Calculated properties

r2SCAN + spin-orbit coupling gives Li$_2$ZnSiSe$_4$ in Pc a valence spin splitting of 0.00 meV, a valence spin splitting coefficient α of 0.09 eV Å and a conduction spin splitting of 10 meV.
r2SCAN + spin-orbit coupling predicts that HgBeS$_2$ in Pna2$_1$ has a valence spin splitting of 7 meV, a valence spin splitting coefficient α of 0.11 eV Å and a conduction spin splitting of 0.00 meV.
r2SCAN + spin-orbit coupling gives BaAg2Pa2O7 in Immm a valence spin splitting of 0.00 meV, a valence spin splitting coefficient α of 0.00 eV Å, a conduction spin splitting of 0.00 meV and a conduction spin splitting coefficient α of 0.00 eV Å.
r2SCAN + spin-orbit coupling gives SnGe$_2$Se$_2$S in Cmc2$_1$ a valence spin splitting of 0.00 meV, a valence spin splitting coefficient α of 0.06 eV Å, a conduction spin splitting of 8 meV and a conduction spin splitting coefficient α of 0.06 eV Å.
r2SCAN + spin-orbit coupling gives KLiPtCl$_6$ in P312 a valence spin splitting of 170 meV and a conduction spin splitting of 26 meV.
r2SCAN + spin-orbit coupling predicts that C$_7$H$_{12}$O$_{10}$SZn in Cc has a valence spin splitting of 0.00 meV and a conduction spin splitting of 0.00 meV.
r2SCAN + spin-orbit coupling predicts that Ba3Ca3As2P4 in P-62m has a valence spin splitting of 0.00 meV, a valence spin splitting coefficient α of 0.05 eV Å and a conduction spin splitting of 0.00 meV.
r2SCAN + spin-orbit coupling predicts that LuAsO4 in I41/amd has a valence spin splitting of 0.00 meV, a valence spin splitting coefficient α of 0.00 eV Å, a conduction spin splitting of 0.00 meV and a conduction spin splitting coefficient α of 0.00 eV Å.
r2SCAN + spin-orbit coupling gives Ba$_2$CaMoO$_6$ in C2/m a valence spin splitting of 0.00 meV, a valence spin splitting coefficient α of 0.00 eV Å, a conduction spin splitting of 0.00 meV and a conduction spin splitting coefficient α of 0.00 eV Å.
r2SCAN + spin-orbit coupling predicts that Zn3TeO6 in C2/c has a valence spin splitting of 0.00 meV, a valence spin splitting coefficient α of 0.00 eV Å, a conduction spin splitting of 0.00 meV and a conduction spin splitting coefficient α of 0.00 eV Å.
r2SCAN + spin-orbit coupling gives ε-gallium(II) telluride a valence spin splitting of 0.00 meV, a conduction spin splitting of 32 meV and a conduction spin splitting coefficient α of 0.80 eV Å.
r2SCAN + spin-orbit coupling gives lanthanum disulfide in Pnma a valence spin splitting of 0.00 meV, a valence spin splitting coefficient α of 0.00 eV Å, a conduction spin splitting of 0.00 meV and a conduction spin splitting coefficient α of 0.00 eV Å.
r2SCAN + spin-orbit coupling predicts that K$_2$LiSrBr$_5$ in Cmc2$_1$ has a valence spin splitting of 3 meV, a valence spin splitting coefficient α of 0.06 eV Å and a conduction spin splitting of 0.00 meV.
r2SCAN + spin-orbit coupling predicts that AgInS2 in R-3m has a valence spin splitting of 0.00 meV, a valence spin splitting coefficient α of 0.00 eV Å, a conduction spin splitting of 0.00 meV and a conduction spin splitting coefficient α of 0.00 eV Å.
r2SCAN + spin-orbit coupling gives PaIrS$_4$ in Cccm a valence spin splitting of 0.00 meV, a valence spin splitting coefficient α of 0.00 eV Å, a conduction spin splitting of 0.00 meV and a conduction spin splitting coefficient α of 0.00 eV Å.
r2SCAN + spin-orbit coupling predicts that C$_{16}$H$_{10}$Br$_{12}$ in P-1 has a valence spin splitting of 0.00 meV, a valence spin splitting coefficient α of 0.00 eV Å, a conduction spin splitting of 0.00 meV and a conduction spin splitting coefficient α of 0.00 eV Å.